DFT results

PBE+U run on CrAl₂F₉ in P-3m1 finished: ΔHf = -3.6 eV per atom
PBE+D3(BJ) run on CdBe4STe4 in Imm2 (remark: doubtful: it includes the strain energy of another functional's geometry) finished: ΔHf = -0.4 eV per atom
GGA-PBE run on In2Ga3AlSb6 in P3m1 finished: ΔHf = -0.1 eV per atom
optB88-vdW run on Sn2TiSe3Te3 in P3m1 finished: ΔHf = -0.4 eV per atom